Calculated properties

r²SCAN gives Ta8Nb5 [P-1, no. 2] a density of states within about 0.4 eV of the Fermi level of 1.265 states/eV per atom.

LDA gives substitutional Sb on the Se site (SbSe) (5-fold site) in In4Se3S2 [C2/m, no. 12] (x_Sb = 16.7%) a density of states within about 0.4 eV of the Fermi level of 0.236 states/eV per atom.

GGA-PBEsol predicts that MgAu2Sn [P4/mmm, no. 123] has a density of states within about 0.4 eV of the Fermi level of 0.326 states/eV per atom.

rev-vdW-DF2 gives a neutral Mo vacancy (site 2 of 2) in Ta2Mo2S7Te [P3m1] (36-atom cell) a density of states within about 0.4 eV of the Fermi level of 0.454 states/eV per atom.

HSE predicts that the neutral B vacancy (VB) in TaRu3B [Pm-3m, no. 221] (35-atom simulation cell) has a density of states within about 0.4 eV of the Fermi level of 0.253 states/eV per atom.

r²SCAN gives substitutional Mn on the Pd site (MnPd) in PdAl2 [Fm-3m, no. 225] (on 1 of 16 sublattice sites) (remark: doubtful) a density of states within about 0.4 eV of the Fermi level of 0.346 states/eV per atom and a net spin moment of the cell of 3.617 μB.

r²SCAN predicts that Cu substituting for Mg in SrCa2MgAu4 [R-3m] (1 in 4) has a density of states within about 0.4 eV of the Fermi level of 0.480 states/eV per atom.

optB88-vdW gives a neutral C interstitial (C_i) in LaRh3Ga2 [P6/mmm, no. 191] (36-atom simulation cell) a density of states within about 0.4 eV of the Fermi level of 0.452 states/eV per atom.

optPBE-vdW gives substitutional Si on the As site (SiAs) (next to 3 Hf and 3 Mn) in MnHfAs2 [P-3m1, no. 164] (on 1 of 16 sublattice sites) a density of states within about 0.4 eV of the Fermi level of 0.462 states/eV per atom, a spin polarisation near the Fermi level of -12.48 % and a largest spin moment on one atom of 3.633 μB.

SOGGA predicts that substitutional Al on the Ge site (AlGe) (4-fold site) in Sr2AgGa4Ge3 [C222, no. 21] (on 1 of 9 sublattice sites) has a density of states within about 0.4 eV of the Fermi level of 0.303 states/eV per atom.

N12 predicts that AgCuAl6 [Fm-3m] (remark: doubtful) has a density of states within about 0.4 eV of the Fermi level of 0.389 states/eV per atom.

r²SCAN gives a neutral In vacancy (next to 6 Pt) in La2Pt3NiIn2 [P3m1] (32-atom cell) a density of states within about 0.4 eV of the Fermi level of 0.506 states/eV per atom.

MS1 gives La8SnSb3Te4 [R-3m, no. 166] a density of states within about 0.4 eV of the Fermi level of 0.397 states/eV per atom.

r²SCAN+rVV10 gives Ni substituting for Fe in La2FeIn8 [P4/mmm] (1 in 4) (remark: not the ground state) a density of states within about 0.4 eV of the Fermi level of 0.460 states/eV per atom, a spin polarisation near the Fermi level of -8.73 % and a largest spin moment on one atom of 2.671 μB.

WC gives substitutional Be on the Mn site (BeMn) in MnAl [Pm-3m, no. 221] (x_Be = 25%) a density of states within about 0.4 eV of the Fermi level of 0.833 states/eV per atom, a spin polarisation near the Fermi level of -54.32 %, a net spin moment of the cell of 4.294 μB and a largest spin moment on one atom of 1.470 μB.

r²SCAN+SOC gives substitutional Hf on the Y site (HfY) in Y2Pd6P3 [P31m, no. 157] (on 1 of 6 sublattice sites) a density of states within about 0.4 eV of the Fermi level of 0.431 states/eV per atom.